PBEsol gives a kink in the [1-11]-oriented step on the (110) surface of cubic W [Im-3m, #229] (W atom with coordination number 13 (cutoff 3.28 Å) on the unreconstructed (15 10 -3) vicinal surface, kink spacing 10.0 Å, terrace width 8.8 Å) an outward displacement from the bulk site (normal to the vicinal surface) of 0.00 Å, a mean change in its bond lengths from the bulk of -0.7 % and a centre of its occupied d states (relative to the Fermi level) of -3.10 eV.
r²SCAN gives the (100) surface of TaP [I41md] (NbAs-type structure, 16.6 Å slab, relaxed in the 1×1 cell, a cut that shares one atomic plane's atoms between the two sides, with Ta and P outermost on both sides, on one of the slab's two faces, for the P atom 1.30 Å below the outermost atom) (remark: r2SCAN probably overstates the clean faces' magnetism; the clean faces are a reconstruction, which may need heat to form) an outward displacement from the bulk site of 0.17 Å, a lateral displacement from the bulk site of 0.29 Å, a Bader charge of -1.37 e and a shortest P-Ta distance of 2.592 Å.
PBEsol gives the step edge parallel to [-12-10] between (10-10) terraces of hexagonal Co [P6_3/mmc, #194] (average over 10-fold coordinated Co atoms (cutoff 2.92 Å) on the unreconstructed (40-41) vicinal surface, monolayer-high steps, 15.8 Å wide terraces with closely spaced top two planes, edge termination second lowest in PBEsol energy, with 6-fold coordinated Co as its least coordinated atom) an outward displacement from the bulk site (normal to the vicinal surface) of 0.01 Å, a mean change in its bond lengths from the bulk of -0.5 %, a centre of its occupied d states (relative to the Fermi level) of -2.14 eV and an atomic magnetic moment of 1.66 μB.
r²SCAN gives the (10-10) surface plane of hexagonal GaP [P6_3mc, #186] (wurtzite (B4), 20.0 Å slab model, geometry optimized in the 1×1 surface cell, cleavage between layers separated by 2.22 Å, Ga and P in each of the two surface layers, P atom nearest the vacuum) an outward displacement from the bulk site of 0.20 Å, a lateral displacement from the bulk site of 0.10 Å, a Bader charge of -0.78 e and a shortest P-Ga distance of 2.243 Å.
PBEsol predicts that the open step edge parallel to [11-2] between (111) terraces of NiSi2 (CaF2-type, unreconstructed (597) vicinal, 13.3 Å terraces terminated by a full Si-Ni-Si trilayer, one-trilayer-high step, 2nd most stable edge termination in PBEsol at midpoint μ, minimum coordination 5 (Si), Si excess of 1 per step period vs. bulk plus terraces, mean over 7-coordinated Ni (cutoff 2.80 Å)) has an outward displacement from the bulk site (normal to the vicinal surface) of -0.03 Å, a mean change in its bond lengths from the bulk of -0.6 % and a centre of its occupied d states (relative to the Fermi level) of -3.26 eV.
r²SCAN gives the (111) surface plane of cubic Cu3Au [Pm-3m, #221] (L1₂, 17.2 Å slab, relaxed 1×1 cell, cleaved between planes 2.16 Å apart, mixed Cu–Au termination on both faces, Cu atom 2.21 Å below the top atom) an outward displacement from the bulk site of 0.00 Å, a lateral displacement from the bulk site of 0.00 Å, a Bader charge of 0.21 e and a shortest Cu-Cu distance of 2.583 Å.
PBEsol gives the open step along [11-2] on the (111) surface of CoSi2 (fluorite structure, unreconstructed, terrace ending in a whole Si-Co-Si layer, one layer high, from the vicinal (597) surface with terraces 13.2 Å wide, second lowest-energy edge termination in PBEsol at midway chemical potentials, whose least coordinated atom is Si with 5 neighbours, stoichiometric, mean over the Co atoms with 7 neighbours within 2.76 Å) an outward displacement from the bulk site (normal to the vicinal surface) of 0.02 Å, a mean change in its bond lengths from the bulk of -0.5 % and a centre of its occupied d states (relative to the Fermi level) of -2.19 eV.
r²SCAN gives the (111) surface of Nb [Im-3m] (16.2 Å slab, relaxed in the 1×1 cell, cut between atomic planes 0.95 Å apart, for the Nb atom 0.67 Å below the outermost atom) (remark: r2SCAN probably overstates the clean faces' magnetism) an outward displacement from the bulk site of -0.09 Å, a lateral displacement from the bulk site of 0.00 Å, a Bader charge of -0.21 e, a shortest Nb-Nb distance of 2.782 Å and an atomic magnetic moment of 0.13 μB.
r²SCAN predicts that the (0001) surface plane of hexagonal TiSi2 [P6_222, #180] (C40 phase, slab thickness 19.7 Å, relaxed with 1×1 periodicity, interlayer distance at the cut 2.19 Å, Ti and Si exposed on each side, for Si lying 0.07 Å beneath the highest surface atom) has an outward displacement from the bulk site of -0.05 Å, a lateral displacement from the bulk site of 0.06 Å, a Bader charge of -0.64 e and a shortest Si-Si distance of 2.527 Å.
r²SCAN predicts that the (0001) surface plane of hexagonal TaN [P-62m, #189] (ε-phase structure, 17.5 Å slab, relaxed in the 1×1 cell, a cut that shares one atomic plane's atoms between the two sides, with N outermost on one side and Ta and N on the other, on the side cut with Ta and N outermost, for the outermost N atom) (remark: r2SCAN probably overstates the clean faces' magnetism) has an outward displacement from the bulk site of -0.15 Å, a lateral displacement from the bulk site of 0.08 Å, a Bader charge of -1.50 e, a shortest N-Ta distance of 1.942 Å and an atomic magnetic moment of 0.00 μB.
r²SCAN predicts that the (10-14) surface plane of hexagonal AlN [P6_3mc, #186] (B4 (wurtzite-type), 18.1 Å slab, 1×1 relaxation cell, cleavage plane between layers 0.38 Å apart, Al on top at both surfaces, one face, N atom lying 0.37 Å under the top atom) (remark: the clean faces are a reconstruction, which may need heat to form; may depend on the slab's thickness) has an outward displacement from the bulk site of 0.00 Å, a lateral displacement from the bulk site of 0.05 Å, a Bader charge of -2.34 e, a shortest N-Al distance of 1.812 Å and an atomic magnetic moment of 0.00 μB.
PBEsol gives a kink in the [011]-oriented step on the (100) surface of cubic Rh [Fm-3m, #225] (Rh atom with coordination number 6 (cutoff 3.20 Å) on the unreconstructed (11 -2 1) vicinal surface, kink spacing 8.0 Å, terrace width 9.8 Å) an outward displacement from the bulk site (normal to the vicinal surface) of -0.16 Å, a mean change in its bond lengths from the bulk of -2.9 % and a centre of its occupied d states (relative to the Fermi level) of -2.22 eV.
r²SCAN gives the (010) surface plane of orthorhombic TiSi [Pnma, #62] (FeB-type structure, axes b < c < a, 18.2 Å slab, relaxed in the 1×1 cell, cut between atomic planes 1.82 Å apart, with Ti and Si outermost on both sides, for the outermost Si atom) an outward displacement from the bulk site of 0.09 Å, a lateral displacement from the bulk site of 0.18 Å, a Bader charge of -1.09 e and a shortest Si-Si distance of 2.366 Å.
r²SCAN predicts that the (10-10) surface plane of hexagonal Os [P6_3/mmc, #194] (16.6 Å slab model cut between planes separated by 1.58 Å, positions optimized in a (1×1) cell, osmium site 2.24 Å deeper than the outermost atom) (remark: r2SCAN probably overstates the clean faces' magnetism) has an outward displacement from the bulk site of 0.01 Å, a lateral displacement from the bulk site of 0.00 Å, a Bader charge of 0.08 e, a shortest Os-Os distance of 2.623 Å and an atomic magnetic moment of 0.04 μB.
r²SCAN predicts that the (0001) surface plane of rhombohedral InGaZnO4 [R3m, #160] (cation-ordered R3m structure, 17.2 Å slab, relaxed in the 1×1 cell, cut between atomic planes 1.96 Å apart, with O outermost on one side and Ga and O on the other, on the side cut with Ga and O outermost, for the Ga atom 0.39 Å below the outermost atom) (remark: a lower structure may be missing; may depend on the slab's thickness) has an outward displacement from the bulk site of 0.01 Å, a lateral displacement from the bulk site of 0.00 Å, a Bader charge of 1.74 e, a shortest Ga-O distance of 1.894 Å and an atomic magnetic moment of 0.01 μB.
r²SCAN gives the (10-11) surface plane of rhombohedral LiNbO3 [R3c, #161] (LiNbO3-type, slab thickness 16.9 Å, relaxation in 1×1 periodicity, corrugated cleavage interlocking by 0.60 Å, O outermost on each face, O lying 0.39 Å under the outermost atom of one face) (remark: may depend on the slab's thickness; the slab may have begun to change phase, so it may depend on the thickness) an outward displacement from the bulk site of 0.19 Å, a lateral displacement from the bulk site of 1.15 Å, a Bader charge of -1.25 e and a shortest O-Li distance of 1.803 Å.
PBEsol predicts that a kink in the [1-11]-oriented step on the (110) surface of cubic NiAl [Pm-3m, #221] (no reconstruction, vicinal (6 5 -2) cell with kinks every 8.3 Å along the step and 7.7 Å terraces, kink missing 0.5 Al atoms compared with bulk plus terraces, Al with coordination number 12 at a 2.98 Å cutoff) has an outward displacement from the bulk site (normal to the vicinal surface) of 0.15 Å and a mean change in its bond lengths from the bulk of 0.8 %.
r²SCAN gives the (001) surface plane of orthorhombic Ni2Si [Pnma, #62] (Co2Si structure type, b < a < c setting, 21.0 Å thick slab, 1×1 relaxation cell, cut across an interplanar spacing of 0.63 Å, both faces Ni-terminated, for the Si atom 0.44 Å beneath the outermost atom) an outward displacement from the bulk site of 0.04 Å, a lateral displacement from the bulk site of 0.08 Å, a Bader charge of 0.47 e and a shortest Si-Ni distance of 2.246 Å.
r²SCAN gives the (211) surface of ScN [Fm-3m] (15.6 Å slab, relaxed in the 1×1 cell, cut between atomic planes 0.92 Å apart, with Sc and N outermost on both sides, for the N atom 1.21 Å below the outermost atom) (remark: may depend on the slab's thickness) an outward displacement from the bulk site of 0.17 Å, a lateral displacement from the bulk site of 0.18 Å, a Bader charge of -1.78 e and a shortest N-Sc distance of 2.071 Å.
r²SCAN predicts that the (100) surface plane of tetragonal HfO2 [P4_2/nmc, #137] (tetragonal structure, 17.9 Å slab, relaxed in the 1×1 cell, cut between atomic planes 1.79 Å apart, with Hf and O outermost on both sides, for the O atom 0.07 Å below the outermost atom) (remark: may depend on the slab's thickness) has an outward displacement from the bulk site of 0.13 Å, a lateral displacement from the bulk site of 1.12 Å, a Bader charge of -1.32 e and a shortest O-Hf distance of 2.026 Å.
r²SCAN predicts that the (101) surface plane of tetragonal NbAl3 [I4/mmm, #139] (relaxed 1×1 D0_22 slab (17.5 Å thick, Al-terminated both sides, cut at a 0.87 Å layer gap), one face, topmost Al atom) (remark: r2SCAN probably overstates the clean faces' magnetism) has an outward displacement from the bulk site (the lower of its 2 distinct values) of -0.13 Å, an outward displacement from the bulk site (the higher of its 2 distinct values) of -0.12 Å, a lateral displacement from the bulk site (the lower of its 2 distinct values) of 0.09 Å, a lateral displacement from the bulk site (the higher of its 2 distinct values) of 0.35 Å, a Bader charge (the lower of its 2 distinct values) of -0.08 e and a Bader charge (the higher of its 2 distinct values) of -0.01 e.